GGA-PBEsol run on InAlGaAs3 (C2221, orthorhombic) finished: crystal density = 4.938 g/cm³, ⟨dNN⟩ = 2.490 Å, lattice parameter a = 5.796 Å, lattice constant b = 17.46 Å, lattice constant c = 5.798 Å, average distance d_avg from Ga to the 4 nearest atoms = 2.469 Å
GGA-PBEsol run on Mg7CdS4Te2Se2 (Pm, monoclinic) finished: crystal density = 3.278 g/cm³, ⟨dNN⟩ = 2.510 Å, lattice parameter a = 6.801 Å, lattice constant b = 4.214 Å, lattice constant c = 14.57 Å, β (conventional cell) = 90.02 °
GGA-PBEsol run on Li3Cu (Pm-3m) finished: crystal density = 2.378 g/cm³, ⟨dNN⟩ = 2.752 Å, lattice parameter a = 3.891 Å, average distance d_avg from Li to the 12 nearest atoms = 2.752 Å, average distance d_avg from Cu to the 12 nearest atoms = 2.752 Å
GGA-PBE run on Ta6C2N (P312, trigonal) finished: crystal density = 15.06 g/cm³, ⟨dNN⟩ = 2.176 Å, lattice parameter a = 5.380 Å, lattice constant c = 4.943 Å, average distance d_avg from N to the 6 nearest atoms = 2.174 Å, average distance d_avg from C to the 6 nearest atoms = 2.182 Å
GGA-PBEsol run on Ni4HfZrSi4 (Cmmm, orthorhombic) finished: crystal density = 7.688 g/cm³, ⟨dNN⟩ = 2.369 Å, lattice parameter a = 5.266 Å, lattice constant b = 9.613 Å, lattice constant c = 5.263 Å, average distance d_avg from Ni to the 4 nearest atoms = 2.243 Å
GGA-PBE run on Se3S5 (I4/mmm, tetragonal) finished: crystal density = 4.266 g/cm³, ⟨dNN⟩ = 2.675 Å, lattice parameter a = 7.567 Å, lattice constant c = 5.401 Å, average distance d_avg from S to the 6 nearest atoms = 2.684 Å, average distance d_avg from Se to the 6 nearest atoms = 2.684 Å
GGA-PBEsol run on FeCo8Se3S5 (I4mm, tetragonal) finished: crystal density = 6.441 g/cm³, ⟨dNN⟩ = 2.193 Å, lattice parameter a = 6.911 Å, lattice constant c = 9.981 Å, average distance d_avg from S to the 4 nearest atoms = 2.185 Å, average distance d_avg from Se to the 4 nearest atoms = 2.220 Å
GGA-PBE run on MnSnSb2O8 (C2/m, monoclinic) finished: crystal density = 5.149 g/cm³, ⟨dNN⟩ = 1.935 Å, lattice parameter a = 8.903 Å, lattice constant b = 5.879 Å, lattice constant c = 6.721 Å, β (conventional cell) = 91.78 °
GGA-PBEsol run on LuScGa2O6 (P-3m1, trigonal) finished: crystal density = 6.664 g/cm³, ⟨dNN⟩ = 1.979 Å, lattice parameter a = 3.352 Å, lattice constant c = 11.66 Å, average distance d_avg from Lu to the 6 nearest atoms = 2.190 Å, average distance d_avg from Sc to the 6 nearest atoms = 2.154 Å
GGA-PBE run on Nb6PtAu (Pm-3, cubic) finished: crystal density = 11.17 g/cm³, ⟨dNN⟩ = 2.648 Å, lattice parameter a = 5.207 Å, average distance d_avg from Au to the 12 nearest atoms = 2.921 Å, average distance d_avg from Pt to the 12 nearest atoms = 2.901 Å
GGA-PBEsol run on Mg2Y4Ge3Sb (Amm2) finished: crystal density = 5.474 g/cm³, ⟨dNN⟩ = 2.779 Å, lattice parameter a = 4.238 Å, lattice constant b = 10.28 Å, lattice constant c = 10.36 Å, avg. NN distance (Ge) = 2.596 Å
GGA-PBEsol run on Pb3CdSn2Te4Se2 (Cmmm, orthorhombic) finished: crystal density = 7.546 g/cm³, ⟨dNN⟩ = 3.053 Å, lattice parameter a = 6.205 Å, lattice constant b = 18.66 Å, lattice constant c = 6.233 Å, average distance d_avg from Te to the 6 nearest atoms = 3.121 Å